First-principles data

* amorphous InGaZnO4 capped with amorphous Al2O3, O atom (bonded to 1 H at 0.96 Å, 1 Zn at 2.01 Å and 2 In at 2.21 to 2.46 Å; bonded to the added H; 2.0 Å into the amorphous InGaZnO4 from the interface) at an O vacancy with added H (charge +3; 1.6 Å into the amorphous InGaZnO4 from the interface) in a stack: HSE06 (remark: one small model of the interface; includes a wider rearrangement of the stack; an unsure alignment; atoms move off their sites; the passivant doesn't stay bonded at the defect) intrinsic-atomic-orbital (IAO) charge of O (ground state) -0.85 e
* amorphous SiO2 with an OH coverage of 4.1 nm⁻², etch step (*O)3SiF + HF(g) + NH3(g) → (*O)2SiF2 + *OH + NH3(g) (HF breaking the Si-O back bond, with NH3 as the proton's relay), initial first coordination shell of one Si: F at 1.59 Å and O at 1.60, 1.63, 1.63 Å, in-plane cell area 1.45 nm²: rev-vdW-DF2//r²SCAN+rVV10 (remark: r2SCAN+rVV10 missed its lab check on barriers; a better way to the gas may need less; one patch of a glass that a learned potential made; one site of one small amorphous model; the reference surface relaxed to a lower form; the surface is metastable, as it has a lower form) overall barrier (largest rise from any state to a later one, desorption included) 0.78 eV
* interstitial C at the coincidence interface of C54 TiSi2(001) with two sheets of graphene, 1 solute/0.59 nm², 1:4 surface cells, twisted by 0.1°, graphene strained by -2.8% and -3.4% in plane, shortest axis a and longest c: r²SCAN+rVV10 (remark: the same calculation in r2SCAN missed its lab check; an idealized interface, with no sites tried inside the graphene; may depend strongly on the coverage; may not be fully relaxed; the fracture surfaces are metastable) Rice-Wang change in the work of separation per solute atom (negative if embrittling) (solute on the TiSi2 fracture surface) -0.81 eV, change in the work of separation per area (solute on the TiSi2 fracture surface) -0.22 J/m²
* H interstitial in amorphous In-Zn-O (In:Zn = 2:1): r²SCAN + transition-state theory (remark: a learned potential made the glass; the activation energy is too high, to judge by measurements) standard deviation over samples of the activation energy of the defect's diffusivity (charge +1, 100 to 400 °C) 0.20 eV